Computed values

According to HSE06 ΔSCF on r2SCAN geometries, magnesium-site silver (Ag_Mg) in rocksalt MgO (charge -1, atom: Mg with 6 O at 1.95 to 2.12 Å, 4.3 Å from the defect) (remark: such values missed their lab check, which had only other elements; the frozen core may make Mg's shifts 10 to 20% too large) has a Mg 2p BE shift vs. pristine crystal of -0.68 eV.